Computed values

Formula & Space group & Case & Functional & Remark & Result \\
\hline
Ra2MgH2S2 & I4/mmm & K on Ra's site & r2SCAN, against HSE06's band edges & - & donor depth below E_c 1.84 eV; acceptor energy level E_A measured from the top of the valence band 1.76 eV; min(E_T − E_V, E_C − E_T) for the deepest defect level 1.76 eV \\
cubic AlLuO3 & #206 & Li interstitial defect & r2SCAN, against HSE06's band edges & - & donor depth below E_c 0.76 eV; min(E_T − E_V, E_C − E_T) for the deepest defect level 0.76 eV \\
ZnAl2Te4 & Pnma & interstitial H & r2SCAN, against HSE06's band edges & relaxed again to a volume 8% larger than its try's & donor depth below E_c 1.18 eV; acceptor energy level E_A measured from the top of the valence band 0.99 eV; min(E_T − E_V, E_C − E_T) for the deepest defect level 0.99 eV; ΔE_form(H_i, q = +1) at the VBM 0.62 eV \\
tetragonal ordered In0.5Al0.5Sb & #122 & H interstitial defect & r2SCAN, against HSE06's band edges & - & donor depth below E_c 0.65 eV; acceptor energy level E_A measured from the top of the valence band 0.57 eV; min(E_T − E_V, E_C − E_T) for the deepest defect level 0.57 eV; ΔE_form(H_i, q = +1) at the VBM 1.37 eV \\
orthorhombic Cu3SbS3 & #62 & H interstitial defect & r2SCAN, against HSE06's band edges & - & donor depth below E_c 0.92 eV; acceptor energy level E_A measured from the top of the valence band 0.72 eV; min(E_T − E_V, E_C − E_T) for the deepest defect level 0.72 eV; ΔE_form(H_i, q = +1) at the VBM 0.85 eV \\
wollastonite-type CaGeO3 & - & H interstitial defect & r2SCAN, against HSE06's band edges & - & donor depth below E_c 1.38 eV; acceptor energy level E_A measured from the top of the valence band 4.04 eV; min(E_T − E_V, E_C − E_T) for the deepest defect level 1.38 eV; H⁺ interstitial formation energy at the top of the valence band (chemical potential from H2 gas) -2.58 eV \\
BiSc3S6 & P21/m & interstitial H & r2SCAN, against HSE06's band edges & - & donor depth below E_c 0.84 eV; min(E_T − E_V, E_C − E_T) for the deepest defect level 0.84 eV; acceptor energy level E_A measured from the top of the valence band 1.59 eV; ΔE_form(H_i, q = +1) at the VBM -0.06 eV \\
tetragonal AlCd2CuTe4 & #121 & H interstitial defect & r2SCAN, against HSE06's band edges & - & donor depth below E_c 0.90 eV; acceptor energy level E_A measured from the top of the valence band 0.89 eV; min(E_T − E_V, E_C − E_T) for the deepest defect level 0.89 eV; ΔE_form(H_i, q = +1) at the VBM 0.99 eV \\